Simulation summary

rev-vdW-DF2 predicts that SSeTe6V4 [P3m1] (remark: doubtful) has a magnetic moment of 0.27 Bohr magnetons per atom.

LDA (VWN) gives Au4CeSi2 [Cmmm] ((100) in-plane biaxial strain of +3%) a magnetic moment of 0.11 Bohr magnetons per atom.

DFT-LDA predicts that S3Se3Sn2V [P3m1] (-2.4% [1-100] uniaxial strain) has a magnetic moment of 0.11 Bohr magnetons per atom.

DFT (PBEsol) predicts that Fe4Ni [Fmmm] (-2% biaxial strain in the (001) plane) has a magnetic moment of 1.86 Bohr magnetons per atom. Experiment gives unstrained Fe0.8Ni0.2 (alloy) a saturation moment per atom of 2.22 μB.

DFT (PBE) predicts that Cr3GeO8 [Pmmm] (lattice parameters set to Cr3SiO8 values) has a magnetic moment of 0.50 Bohr magnetons per atom.

DFT (PBEsol) gives Fe2Ni4PdPt [Amm2] a magnetic moment of 1.16 Bohr magnetons per atom.

DFT-LDA gives CoNi [R-3m] a magnetic moment of 1.11 Bohr magnetons per atom. In experiments on CoNi (Fm-3m), the saturation moment per atom is 1.2 μB (extrapolated to 0 K and infinite field, magnetic induction).

DFT (PBE) gives V2WMoS8 [P-6m2] a magnetic moment of 0.13 Bohr magnetons per atom.

DFT (PBE) predicts that FeMnNi2 [Pmmm] ((100) in-plane biaxial strain of +2%) has a magnetic moment of 1.89 Bohr magnetons per atom.

revPBE gives Co6Fe7Ni [P2/m] ((001) biaxial strain, ε∥ = +1%, ε⊥ = 0) a magnetic moment of 2.24 Bohr magnetons per atom.

r2SCAN meta-GGA gives BaHfO6RuSr [F-43m] a magnetic moment of 0.20 Bohr magnetons per atom.

TPSS gives AgAl2Co [P4/mmm] (6 GPa) a magnetic moment of 0.13 Bohr magnetons per atom.